Simulation summary

According to LDA on r2SCAN+rVV10 geometries, an isolated slab with 8 metal-atom layers built from bulk ferroelectric Pca21 ZrO$_{2}$ in the (101) orientation (polar axis along c, under -1.5% biaxial strain, clean surfaces) (remark: not checked against measurements) has an E$_{rel}$ of the parent bulk at equal strain (ref. unstrained bulk m-phase, P21/c) of 35.7 meV per cation.